Simulation summary

HSE06 hybrid DFT gives an O vacancy filled by one H in amorphous In-Ga-Zn oxide, In:Ga:Zn atomic ratio 4:1:1 (mean across sites) (remark: a learned potential made the glass; not checked against measurements; the RPA puts such levels lower in energy; leaves out sites that trap nothing, so probably too deep for the whole film; some of its traps are shallow in r2SCAN, and may ionise in a larger cell) a transition level below conduction band (+1/-1) of -0.97 eV and a transition level below conduction band (+1/-1, after any downhill hop at each charge) of -1.05 eV.
r²SCAN ΔSCF on r²SCAN+rVV10 geometries predicts that a C atom (in C3H6O; bonded to O and 2 C, and to Si of the surface) of reacted acetone (inserted into a surface Si-Si bond) on Cl–Si(100)(2×1) with one Si–Cl bond per dimer atom (areal coverage of 0.85 per square nanometer) (remark: other products may be lower) has a core-level C 1s binding energy (from the vacuum level of the adsorbate-free surface, calibrated to one measured line) of 291.10 eV.
r²SCAN+rVV10//rev-vdW-DF2 predicts that the cleavage of cyclo[CH(SiCl)CHCHCHCH]* into C5H5* and SiCl* on the Si-terminated (10-11) facet of hexagonal-phase MoSi2 (remark: the same calculation in rev-vdW-DF2 missed its lab check) has an activation barrier from the adsorbed reactant of 0.97 eV.
r²SCAN with spin–orbit coupling + Boltzmann transport with a constant mean free path predicts that Ga7Pt3 [#229] (at the r2SCAN equilibrium geometry) (remark: the same calculation in r2SCAN missed its lab check; the mean Hall coefficient's sign depends on the scattering that is assumed) has an ordinary weak-field Hall coefficient at 295 K (negative if electron-like) of 2.58 ×10⁻¹⁰ m³/C.